Calculated properties

Q: What does SG4 give for the (11-20) surface of Ru [R-3m] (6.7 Å film)?
A: The electron work function is 4.4 eV.
In experiments on Ru (P63/mmc), the work function is 4.52 eV (mean of literature values, surface cleanliness less certain).

Task: estimate the DFT (r2SCAN) result for a (10-10)-oriented surface of AuCu₅ [P-62m] (d_slab = 7.8 Å).
Answer: electron work function 4.4 eV

Task: estimate the DFT-LDA result for a (11-20)-oriented surface of Zr₃VIn₂C₂ [P3m1] (d_slab = 4.9 Å).
Answer: electron work function 3.8 eV

Q: What does hybrid DFT (HSE06) give for a (010)-oriented surface of Co₂AgCu₂Al₅ [Cm] (d_slab = 6.0 Å)?
A: The electron work function is 4.5 eV.

Task: estimate the DFT (r2SCAN) result for a (10-10)-oriented surface of MgZr₆Bi₂ [P-62m] (d_slab = 20.2 Å).
Answer: electron work function 3.5 eV

Task: estimate the hybrid DFT (HSE06) result for a (100)-oriented surface of SrFe₂NAs [Cmcm] (d_slab = 7.7 Å) (remark: doubtful).
Answer: electron work function 3.4 eV

Q: What does TASK give for the (010) surface of CoPdAu2Sn4 [C2/m] (10.3 Å film)?
A: The electron work function is 4.2 eV.

Task: estimate the DFT (PBEsol) result for a (100)-oriented surface of ordered W₀.₈Mo₀.₂Si₂ [C2/m] (d_slab = 8.3 Å).
Answer: electron work function 4.5 eV

Task: estimate the DFT (PBEsol) result for a thin (101)-oriented layer of NiAu₂Zn₃ (slab thickness of about 9 Å, indexed in the ordered cell, Au atoms nearest the surface replaced with Pd).
Answer: electron work function 4.5 eV

Q: What does hybrid DFT (HSE06) give for a thin (110)-oriented layer of Ca₅PdAu₄ (≈8 Å thick, Au → Li substitution at the outermost Au sites)?
A: The electron work function is 3.2 eV.

Task: estimate the BEEF-vdW result for a (100)-oriented surface of In₅Al [Cmmm] (d_slab = 10.1 Å).
Answer: electron work function 4.0 eV

Q: What does DFT (r2SCAN) give for a (110)-oriented surface of VPd₅Cu₄ [P4/mmm] (d_slab = 8.5 Å)?
A: The electron work function is 4.8 eV.

Q: What does DFT (PBEsol) give for a (100)-oriented surface of YFePdSi₂ [I-4m2] (d_slab = 7.9 Å)?
A: The electron work function is 4.3 eV.

Task: estimate the HSEsol+SOC result for a (100)-oriented surface of La₃B₂N₄ [Immm] (d_slab = 5.4 Å) (remark: doubtful: the cells may differ in a second way, such as a distortion that only some of them made, so their differences needn't come from the stated change).
Answer: electron work function 3.1 eV

Q: What does DFT (PBEsol) give for a (110)-oriented surface of Ta₃MnRu₂ [P4/mmm] (d_slab = 8.6 Å)?
A: The electron work function is 4.7 eV.

Q: What does DFT (PBEsol) give for a (001)-oriented surface of NbRh₈ [I4/mmm] (d_slab = 3.8 Å)?
A: The electron work function is 5.1 eV.

Task: estimate the DFT (r2SCAN) result for a (001)-oriented surface of Ba₂NbO₄ [I4/mmm] (d_slab = 19.8 Å).
Answer: electron work function 2.3 eV

Task: estimate the vdW-DF3-opt1 result for a (11-20)-oriented surface of NiAgCu₂Al₆ [P3m1] (d_slab = 8.3 Å).
Answer: electron work function 4.7 eV

Q: What does r2SCAN+SOC give for a (101)-oriented surface of Ti₂MoGa₂ [P4/mbm] (d_slab = 12.1 Å)?
A: The electron work function is 4.0 eV.

Q: What does rMS-RPBEl give for the (100) surface of HfCuSiAs [P4/nmm] (5.4 Å film)?
A: The electron work function is 4.5 eV.

Q: What does hybrid DFT (HSE06) give for a (001)-oriented surface of Pd₂In [Pnma] (d_slab = 12.4 Å)?
A: The electron work function is 4.3 eV.

Task: estimate the HSE03 result for the (110) surface of Fe5PtPd3Ni [P4mm] (7.5 Å film).
Answer: electron work function 4.5 eV

Task: estimate the DFT (PBEsol) result for a (010)-oriented surface of Ca₂Cu₂Ga [C2/c] (d_slab = 8.3 Å).
Answer: electron work function 3.1 eV

Task: estimate the r2SCAN+D3(BJ) result for a (001)-oriented surface of Sc₂GaSn₃ [I4₁/amd] (d_slab = 15.1 Å).
Answer: electron work function 4.1 eV